DFT results

According to EAM (force field), Au5Ag (Cmmm, orthorhombic) (ε_[010] = +0.5%, uniaxial) has an energy difference ΔE with respect to the unstrained lattice of 0.062 meV atom⁻¹ and a stress along the uniaxial loading direction (positive for tension) of 0.236 GPa.
At the r2SCAN+SOC level, TlTeS (P1, triclinic) (+0.75% biaxial strain parallel to (001)) shows an energy difference ΔE with respect to the unstrained lattice of 0.223 meV atom⁻¹ and an avg. in-plane stress (+ = tension) of 0.155 GPa.
According to GFN1-xTB (tight binding), SnPbGe3Si3 (Pm, monoclinic) (+1.6% biaxial strain parallel to (001)) has an energy difference ΔE with respect to the unstrained lattice of 3.702 meV atom⁻¹ and an avg. in-plane stress (+ = tension) of 1.357 GPa.
At the PET-MAD-S 1.6 (machine-learned potential) level, magnesium tin nitride (MgSnN2) (I-42d, tetragonal) (ε_[100] = -2%, uniaxial) shows an energy difference ΔE with respect to the unstrained lattice of 1.592 meV atom⁻¹ and a stress along the uniaxial loading direction (positive for tension) of -1.784 GPa.